Computed values

According to DFT-r2SCAN, a Mg_Ti center in TiCuAl6 in P4/mmm (1 of 4 replaced) has an energy of substitution of 1.52 eV. At the PET-MAD-S 1.6 (machine-learned potential) level, an As_S center (next to 3 Sn) in ZrSn3S4Se4 in C2/m (1 of 8 replaced) shows an energy of substitution of 1.85 eV.